- yttrium hafnium nitride (Y5HfN6) (C2/m): r2SCAN field gradient Vzz (Hf) 0.34 ×10²¹ V/m², field gradient's asymmetry (Hf) 1, quadrupole coupling size (Hf) 27.4 MHz, highest NQR line (Hf) 5.24 MHz
- CsLi(NH2)2 (P6222): r2SCAN field gradient Vzz (H) 3.91 ×10²¹ V/m², field gradient's asymmetry (H) 0.12, quadrupole coupling size (H) 0.270 MHz, highest NQR line (H) 0.211 MHz
- YAcO2Se (P4mm): r2SCAN field gradient Vzz (Y) 8.80 ×10²¹ V/m², field gradient's asymmetry (Y) 0.00, field gradient Vzz (Ac) 18.4 ×10²¹ V/m², field gradient's asymmetry (Ac) 0.00, field gradient Vzz (O) 0.59 ×10²¹ V/m², field gradient's asymmetry (O) 0.83
- silver indium gallium sulfide (Ag2InGaS4) (I-4): r2SCAN field gradient Vzz (In) -1.19 ×10²¹ V/m², field gradient's asymmetry (In) 0.00, quadrupole coupling size (In) 22.2 MHz, highest NQR line (In) 3.71 MHz, field gradient Vzz (Ga) 0.153 ×10²¹ V/m², field gradient's asymmetry (Ga) 0.00
- MgTi2(PO4)3 (R-3c): r2SCAN+U field gradient Vzz (Mg) -0.96 ×10²¹ V/m², field gradient's asymmetry (Mg) 0.00, quadrupole coupling size (Mg) 4.60 MHz, highest NQR line (Mg) 1.38 MHz, field gradient Vzz (Ti) -4.37 ×10²¹ V/m², field gradient's asymmetry (Ti) 0.00
- La2PdGa8 intermetallic (P4/mmm): r2SCAN field gradient Vzz (La) 0.29 ×10²¹ V/m², field gradient's asymmetry (La) 0.00, quadrupole coupling size (La) 1.42 MHz, highest NQR line (La) 0.305 MHz, field gradient Vzz (Pd) -2.46 ×10²¹ V/m², field gradient's asymmetry (Pd) 0.00
- cesium cadmium scandium fluoride (CsCdScF6) (Imma): r2SCAN field gradient Vzz (Sc) 2.14 ×10²¹ V/m², field gradient's asymmetry (Sc) 0.15, quadrupole coupling size (Sc) 11.4 MHz, highest NQR line (Sc) 2.43 MHz
- zinc titanium selenide (ZnTi2Se4) (Fd-3m): r2SCAN field gradient Vzz (Zn) 0.00 ×10²¹ V/m², field gradient Vzz (Ti) -3.45 ×10²¹ V/m², field gradient's asymmetry (Ti) 0.00, quadrupole coupling size (Ti) 20.6 MHz, highest NQR line (Ti) 4.41 MHz, field gradient Vzz (Se) 6.82 ×10²¹ V/m²
- sodium magnesium chromium fluoride (NaMgCrF6) (P-31c): r2SCAN+U field gradient Vzz (F) 7.21 ×10²¹ V/m², field gradient's asymmetry (F) 0.65
- KCN (Pmmn): r2SCAN field gradient Vzz (K) -0.82 ×10²¹ V/m², field gradient's asymmetry (K) 0.57, quadrupole coupling size (K) 1.19 MHz, highest NQR line (K) 0.629 MHz, field gradient Vzz (C) -7.99 ×10²¹ V/m², field gradient's asymmetry (C) 0.01
- Cu2GaAlS4 (I-42m): r2SCAN field gradient Vzz (Cu) -1.83 ×10²¹ V/m², field gradient's asymmetry (Cu) 0.00, quadrupole coupling size (Cu) 9.75 MHz, highest NQR line (Cu) 4.87 MHz, field gradient Vzz (Ga) 1.53 ×10²¹ V/m², field gradient's asymmetry (Ga) 0.00
- Ti2MoCo intermetallic (P4/mmm): r2SCAN field gradient Vzz (Ti) 1.32 ×10²¹ V/m², field gradient's asymmetry (Ti) 0.00, quadrupole coupling size (Ti) 7.86 MHz, highest NQR line (Ti) 1.68 MHz, field gradient Vzz (Mo) 3.83 ×10²¹ V/m², field gradient's asymmetry (Mo) 0.00
- RbInTe2 (I4/mcm): r2SCAN+rVV10 field gradient Vzz (Rb) 3.97 ×10²¹ V/m², field gradient's asymmetry (Rb) 0.00, quadrupole coupling size (Rb) 12.8 MHz, highest NQR line (Rb) 6.41 MHz, field gradient Vzz (In) -2.77 ×10²¹ V/m², field gradient's asymmetry (In) 0.00
- thorium rhodium germanide (Th2Rh5Ge2) (P4/mmm): r2SCAN field gradient Vzz (Ge) 7.23 ×10²¹ V/m², field gradient's asymmetry (Ge) 0.00, quadrupole coupling size (Ge) 34.3 MHz, highest NQR line (Ge) 5.71 MHz
- KAs4O6I (P6/mmm): r2SCAN+rVV10 field gradient Vzz (I) 4.70 ×10²¹ V/m², field gradient's asymmetry (I) 0.00, quadrupole coupling size (I) 78.2 MHz, highest NQR line (I) 23.5 MHz
- Y4SbTe2S (P2/m): r2SCAN+rVV10 field gradient Vzz (Sb) 1.42 ×10²¹ V/m², field gradient's asymmetry (Sb) 0.67, quadrupole coupling size (Sb) 18.6 MHz, highest NQR line (Sb) 5.20 MHz, field gradient Vzz (S) -0.95 ×10²¹ V/m², field gradient's asymmetry (S) 0.43